- CH3C(CH2)CH2* → TMM* + H* on the Cu(111) surface, tmm: trimethylenemethane: rev-vdW-DF2 (remark: not checked against measurements) surface reaction energy ΔE, each adsorbate in its own cell 0.38 eV
- ruthenium monosilicide (RuSi) (space group Pm-3m, no. 221), unsupported 0.44-nm-thick nanosheet with (100) faces, made, 3 atomic layers, both faces Si-terminated: PBEsol on rescaled r2SCAN geometries DOS at EF 0.404 states/(eV atom)
- gaseous GaMe2(NH2), name: amidodimethylgallium: binary-encounter-Bethe (BEB) theory on Hartree-Fock orbitals with an ωB97M-V threshold (remark: not checked against measurements) kiz (Maxwellian, Te = 2 eV) 3e-16 m³/s, kiz (Maxwellian, Te = 3 eV) 2.3e-15 m³/s, kiz (Maxwellian, Te = 5 eV) 1.5e-14 m³/s, kiz (Maxwellian, Te = 10 eV) 7.9e-14 m³/s
- gaseous TaCl3: r2SCAN-D4//PBE0-D3(BJ) (remark: a ground state's spin is unsure) ΔEST (ET − ES) 2.1 kJ mol⁻¹
- shorted BaTiO3 FeCAP (P4mm phase, (001) orientation) with RuO2-terminated SrRuO3(001) on both sides, 25 cation planes thick, ending in BaO, cubic perovskite SrRuO3 strained to fit the film, abrupt single-domain model: TASK on r2SCAN+rVV10 geometries (remark: the same calculation in r2SCAN+rVV10 missed its lab check; sensitive to spin; a band edge is near the Fermi level in r2SCAN+rVV10, so carriers may spill into the film; includes any change in the interface's bonding) change in electron Schottky barrier height on polarization reversal (P away from minus toward the electrode) 1.02 eV
- gaseous HfCl(NMe2)3⁺, doublet, cation of: chlorotris(dimethylamido)hafnium: ωB97X-D3(BJ) maximum N-Hf-N angle 114 degrees
- EtOH adsorbed on 4H-SiC(0001), with one OH on each top Si atom, coverage 1.02 per nm², intact: r2SCAN+rVV10 (remark: an idealized termination) Bader net charge on the adsorbed molecule or its fragments 0.03 e, adsorption-induced vacuum level shift -0.15 eV
- Si0.5Ge0.5(100)-(2×1), with one F on each dimer atom, etch step F(g) → F (on the site's own Ge), with none of the surface's bonds parted (the first reaction of F• near the Ge-Ge back bond of (*Ge)2GeF2; once the site has reacted with 1 F2), 1.22 nm² cell: r2SCAN+rVV10 (remark: this method missed its lab check on barriers; a barrierless path may exist; another bond may react more easily; its electronic state is in doubt; one random arrangement of the alloy; semilocal DFT tends to lower or remove radicals' barriers; the etchant has already bound at the start; the saddle may be that of another motion) activation barrier from the start of the path 0.75 eV, ETS − E_separated reactants -2.81 eV